DFT results

Crystal & Symmetry & Theory & Mean distance between the strontium site and the 17 closest atoms [angstrom] \\
\hline
Pt6 Si1 Sr2 & C2/m, #12 & PBEsol & 3.282 \\